{"compound": "OH- and NH-terminated β-Si3N4(0001) (6.0 OH/nm², 6.0 NH/nm²)", "system": "dichlorobis(cyclopentadienyl)hafnium adsorbed, 1.50 nm² supercell, gas pressure 10 Pa", "method": "transition-state theory on ωB97M-V//r2SCAN+rVV10", "remark": "not checked against measurements; the slab has a lower form", "log10 of the equilibrium fractional coverage by the intact molecule, ignoring reactions (250 °C)": -6.1}